When a single Pd adatom on hydroxylated α-Al2O3(0001), with 15.3 bridging OH per nm² (unreacted with the surface) is calculated with PBEsol (remark: the same calculation in r2SCAN+rVV10 missed its lab check), the binding energy against the free atom (positive if bound) is 1.33 eV. We ran PBEsol on r2SCAN geometries on the (111) generalized stacking fault at the midpoint of the 1/6[11-2] shear in an fcc Cu0.25Pd0.75 random solid solution (neglecting segregation) (remark: not checked against measurements) and found that its generalized stacking fault energy is 232 mJ/m². When wurtzite Al0.75Sc0.25N with P on 2.08% of the anion sites (stress-free, one quasi-random Al36Sc12PN47 cell) is calculated with r2SCAN+rVV10, the effective coordination number of P is 4.1 and the mean bond length of P is 2.315 Å. We ran HSE06 on r2SCAN geometries on an O atom (bonded to 1 In and 2 Ga at 1.87 to 2.20 Å) in amorphous oxide with a metal composition of In:Ga:Zn = 1:3:2 (undefected host, quenched structure no. 1) (remark: such values missed their lab check; a learned potential made the glass) and found that its quadrupole coupling C_Q of ¹⁷O is 5.07 MHz. When NO adsorbed on TiN(111) with a full monolayer of NH at the next N lattice sites (molecularly adsorbed at 1.08 per nm²) is calculated with rev-vdW-DF2 (remark: not checked against measurements; an idealized termination; a bond of the surface opens), the adsorption energy (negative if bound) is -0.13 eV. When gaseous RuBr(CO)4 (name: bromotetracarbonylruthenium) is calculated with binary-encounter-Bethe (BEB) theory on Hartree-Fock orbitals with an ωB97M-V threshold (remark: not checked against measurements; Hartree-Fock's electronic state may differ from DFT's), the electron-impact ionization rate coefficient (Maxwellian electrons, kT = 2 eV) is 5.6e-16 m³/s, the electron-impact ionization rate coefficient (Maxwellian electrons, kT = 3 eV) is 3.9e-15 m³/s, the electron-impact ionization rate coefficient (Maxwellian electrons, kT = 5 eV) is 2.3e-14 m³/s and the electron-impact ionization rate coefficient (Maxwellian electrons, kT = 10 eV) is 1.2e-13 m³/s. When an interstitial Si atom (Si_i) in alpha-Ga2O3 in R-3c (optimal growth conditions for doping, Si at -2.39 eV on a chemical-potential scale where the pure element is 0) is calculated with r2SCAN with HSE06 band edges + a hydrogenic model with r2SCAN's band mass (remark: a lower state may be missing; not checked against measurements), the formation energy with Fermi level at valence band top (charge +1) is 3.23 eV and the formation energy with Fermi level at valence band top (charge 0) is 7.85 eV. We ran r2SCAN on an O atom (bonded to 1 In and 2 Ga; 2.72 Å from the defect) at an O vacancy holding one H (charge +1; as H on metal; the missing O was bonded to 2 Ga and 1 Zn; nearest metals Ga at 1.7 Å, Zn at 1.8 Å, Ga at 2.8 Å, Zn at 3.4 Å and Ga at 3.7 Å) in low-density a-InGaZnO4 (ρ = 5.24 g/cm³) (remark: such values missed their lab check; a learned potential made the glass; the structure isn't a minimum in HSE06; includes a lasting rearrangement of the glass) and found that its quadrupole coupling C_Q of ¹⁷O is 6.16 MHz and its field-gradient asymmetry η is 0.49.